r²SCAN gives hexagonal TiGe (space group P63/mmc) an energy of formation of -0.49 eV per atom.
SCAN gives Zr3TaSe8 (space group P2/m) (remark: doubtful: it includes the strain energy of another functional's geometry) an energy of formation of -1.33 eV per atom.
SevenNet-l3i5 (machine-learned potential) predicts that cubic RuNbBa2O6 (space group Fm-3m) has an energy of formation of -2.34 eV per atom.
PET-OMat-S (machine-learned potential) gives tetragonal NbBiLi2Se6 (space group P4/m) an energy of formation of -0.41 eV per atom.
PET-OMAD-S (machine-learned potential) gives Zr3N4 (space group I-43d) an energy of formation of -1.47 eV per atom.
r²SCAN gives monoclinic Nb4Ta2C3 (space group C2/m) (50% unlike-species pairs, C2/m ordering) (remark: doubtful: it includes the strain energy of another functional's geometry) an energy of formation of -0.64 eV per atom.
GGA-PBEsol gives tetragonal Ru2Ti2CN (space group I-4m2) an energy of formation of -0.46 eV per atom.
GGA-PBE predicts that hexagonal WSiC2 (space group P63mc) has an energy of formation of 0.27 eV per atom.